Simulation summary

| Compound | Symmetry | System | Theory | Remark | Result | experiment |
|---|---|---|---|---|---|---|
| MgCdHg<sub>4</sub>Te<sub>6</sub> | P3m1 | +1% (0001) biaxial strain | MN15 | - | computed band gap E<sub>g</sub> 1.13 eV | - |
| Al2Ga2GeAs2Se | C2 | - | DFT-PBEsol | - | directionally averaged hole effective mass (harmonic mean) 0.211 m_0; G<sub>Hill</sub> 35.86 GPa; isotropic Young's modulus in the Voigt–Reuss–Hill (VRH) scheme 90.62 GPa; maximum phonon frequency at Γ (simulation cell) 371.1 cm^-1; formation energy referenced to the I-42m phases of Ga<sub>4</sub>GeAs<sub>2</sub>Se and Al<sub>4</sub>GeAs<sub>2</sub>Se 1.132 meV/atom; Poisson's ratio (Voigt–Reuss–Hill average) 0.264 | - |
| HfFe<sub>4</sub>Pd | F-43m | - | DFT-r2SCAN | - | electronic density of states near the Fermi level (within about 0.2 eV) 0.737 states/eV per atom; near-E<sub>F</sub> spin polarization -67.15 %; maximum spin magnetic moment on a single atom 2.634 μB | - |
| HfMnPt<sub>2</sub> | I4/mmm | - | DFT-r2SCAN | - | electronic density of states near the Fermi level (within about 0.2 eV) 0.471 states/eV per atom; mean Fermi velocity ⟨v<sub>F</sub>⟩ 4.994 10⁵ m/s; near-E<sub>F</sub> spin polarization -31.79 %; maximum spin magnetic moment on a single atom 4.074 μB | - |
| Ba<sub>3</sub>SrO<sub>8</sub> | Immm | - | DFT-HSE06 | doubtful: it includes the strain energy of another functional's geometry | formation energy referenced to the I4/mmm phases of BaO<sub>2</sub> and SrO<sub>2</sub> 11.78 meV/atom | - |
| Ca<sub>2</sub>Pd<sub>4</sub>SiGeP<sub>2</sub> | Amm2 | - | DFT-HSE06 | - | computed band gap E<sub>g</sub> 0.00 eV | - |
| MgSc<sub>2</sub>CSn | P4/mmm | - | SevenNet-0 (machine-learned potential) | - | bulk modulus B<sub>0</sub> 96 GPa | - |
| TlInZnSiTe<sub>4</sub> | I222 | - | DFT-HSE06 | - | effective mass of electrons 0.42 m_0 | - |
| AlB2N3 | Cm | -1% uniaxial strain along [100] | PBE0 | - | computed band gap E<sub>g</sub> 4.74 eV | - |
| Ta<sub>3</sub>Pd | Pm-3n | - | DFT-PBEsol | - | bulk resistivity at room temperature 113.7 micro-ohm cm | - |
| ferroelectric LiNbO3 | R3c | +0.5% biaxial strain in the (11-20) plane | DD-r2SCANH | - | computed band gap E<sub>g</sub> 5.82 eV | unstrained LiNbO3 (R3c): optical gap = 3.79 eV |
| CuGePAs | R3m | - | DFT (LDA) | - | volume 19.2 Å3/atom | - |
| Ca6InGaO2 | Fm-3m | at 1 GPa | WC | - | electronic density of states near the Fermi level (within about 0.2 eV) 0.739 states/eV per atom | - |
| Sc<sub>2</sub>CF<sub>2</sub> | R-3m | +2.25% (0001) biaxial strain | rVV10 | - | computed lowest direct bandgap 1.475 eV | - |
| ScNi<sub>4</sub>Pb | Cmmm | - | DFT-HSE06 | - | volume 14.8 Å3/atom | - |
| InGa<sub>2</sub>N<sub>3</sub> | I-4m2 | +1.5% uniaxial deformation along [001] | DFT-r2SCAN | - | computed lowest direct bandgap 0.968 eV | - |
| VHfCN | I41md | - | optB88-vdW | - | electronic density of states near the Fermi level (within about 0.2 eV) 0.554 states/eV per atom | - |
| MgPd<sub>5</sub>As | P4/mmm | - | AM05 | - | formation energy from the elements -0.47 eV atom⁻¹ | - |
| Na<sub>2</sub>TaNbO<sub>6</sub> | Imm2 | - | MACE-MPA-0 (machine-learned potential) | without LO-TO splitting | highest optical phonon frequency at Γ 927 cm^-1 | - |
| TiNiSi | P4/nmm | - | DFT-PBEsol | - | electronic density of states near the Fermi level (within about 0.2 eV) 0.545 states/eV per atom; G<sub>Hill</sub> 95.11 GPa; isotropic Young's modulus in the Voigt–Reuss–Hill (VRH) scheme 242.0 GPa; elastic stiffness c11 267.4 GPa; elastic stiffness c12 117.3 GPa; elastic stiffness c13 122.0 GPa | - |
| Ta<sub>4</sub>Au | Fmmm | -1% (010) biaxial strain | DFT-r2SCAN | - | computed band gap E<sub>g</sub> 0.00 eV | - |
| Ag4Cu | Immm | - | DFT-HSE06 | - | electronic density of states near the Fermi level (within about 0.2 eV) 0.222 states/eV per atom | - |
| Ga<sub>5</sub>Al<sub>3</sub>Sb<sub>4</sub>As<sub>4</sub> | Amm2 | -3% uniaxial deformation along [100] | DFT-r2SCAN | without LO-TO splitting | highest optical phonon frequency at Γ 357 cm^-1 | - |
| MgGa<sub>2</sub> | R-3m | - | SevenNet-0 (machine-learned potential) | - | formation energy from the elements -0.02 eV atom⁻¹ | MgGa2 (phase not stated): formation enthalpy = -27.72 kJ/mol (derived from measured fusion and liquid mixing enthalpies, fusion and mixing calorimetry) |